DFT results

| Crystal | Symmetry | System | Functional | Remark | Result |
|---|---|---|---|---|---|
| Fm-3m Ag(111) on Cmcm Ca3VN3(001), fit 2 | - | - | r2SCAN+rVV10 | this method failed a lab check: work of separation | work of separation W_sep 1.47 J m⁻² |
| IrF₃(101̄1)/HfGeO₄(001) | - | - | r2SCAN+rVV10 | - | work of separation W_sep 0.969 J m⁻²; minimum distance across the interface d_min 1.97 angstrom; interface dipole 1.03 eV |
| SrMg₂N₂(101̄1)/MnS(100) interface | - | - | r2SCAN+rVV10 with HSE06 band edges | - | ΔEv (film relative to the substrate) 0.0889 eV; ΔEc (film relative to the substrate) 0.215 eV |
| Pt(100)/LaGa₂(101̄2), lattice match 4 | - | - | r2SCAN+rVV10 | - | work of separation W_sep 4.13 J m⁻²; minimum distance across the interface d_min 2.42 angstrom; interfacial contact potential 3.14 eV |
| GaAs–AlAs₀.₁₂₅P₀.₄₃₇₅Sb₀.₄₃₇₅ heterointerface grown on GaAs(001) | - | - | HSE06+SOC | - | ΔEc (second layer relative to the first layer) -0.0353 eV; ΔEv (first layer relative to the second layer) -0.0559 eV; theoretical band gap Eg of the first layer 1.30 eV; theoretical band gap Eg of the second layer 1.21 eV |
| Fm-3m Al(110) on R-3m SrCN2(01-12), fit 2 | - | - | r2SCAN+rVV10 | - | minimum distance across the interface d_min 1.97 angstrom; interface dipole 1.91 eV |
| LiF(100)/MgS(100) interface | - | - | r2SCAN+rVV10 with HSE06 band edges | - | ΔEv (film relative to the substrate) -4.20 eV; ΔEc (film relative to the substrate) 3.81 eV |
| TiSe(101̄0)/Ru(101̄0) | - | - | r2SCAN+rVV10 | - | work of separation W_sep 3.36 J m⁻²; minimum distance across the interface d_min 2.37 angstrom; interfacial contact potential -0.925 eV |
| I4/mcm Fe2B(001) on R-3m Sb2Te3(0001) | - | - | r2SCAN+rVV10 | this method failed a lab check: work of separation | work of separation W_sep 1.75 J m⁻² |
| monoclinic Al₂O₃(100)/InAs(110) interface | - | - | r2SCAN+rVV10 with HSE06 band edges | - | ΔEv (film relative to the substrate) -2.78 eV; ΔEc (film relative to the substrate) 3.56 eV |
| RuS₂(100)/MgIn₂S₄(100) interface | - | - | r2SCAN+rVV10 with HSE06 band edges | - | ΔEv (film relative to the substrate) 1.88 eV; ΔEc (film relative to the substrate) 0.898 eV |
| LaYO₃(100)/TiPtGe(110) interface | - | - | r2SCAN+rVV10 with HSE06 band edges | - | ΔEv (film relative to the substrate) -3.17 eV; ΔEc (film relative to the substrate) 1.68 eV |
| P-62m Pd2Si(0001) on Pnma Sr2Sn(100) | - | - | r2SCAN+rVV10 | this method failed a lab check: work of separation | work of separation W_sep 2.14 J m⁻² |
| Sn(100)/hexagonal La(0001) | - | - | r2SCAN+rVV10 | - | work of separation W_sep 2.03 J m⁻²; minimum distance across the interface d_min 3.25 angstrom; interfacial contact potential 0.774 eV |
| Ni(100)/NaInSe₂(101̄1) | - | - | r2SCAN+rVV10 | - | minimum distance across the interface d_min 2.30 angstrom; interface dipole 0.727 eV |
| La3GaO6 | Cmc21 | (221) surface | DFT (r2SCAN) | - | surface formation energy 0.97 J m⁻² |